DFT results

a learned potential, on slabs that it relaxed and DFT didn't predicts that KNaRh2Sn5 (space group #140) (face: (0 0 1)) has a mean surface energy of the equilibrium shape, from slabs that a learned potential relaxed and DFT didn't of 0.66 J/m², a share of the equilibrium shape on its main form of face, from slabs that a learned potential relaxed and DFT didn't of 31 %, a flatness of the equilibrium shape, from slabs that a learned potential relaxed and DFT didn't of 1.14, an elongation of the equilibrium shape, from slabs that a learned potential relaxed and DFT didn't of 1, a sphericity of the equilibrium shape, from slabs that a learned potential relaxed and DFT didn't of 0.96 and a share of the equilibrium shape on {001}, from slabs that a learned potential relaxed and DFT didn't of 18 %.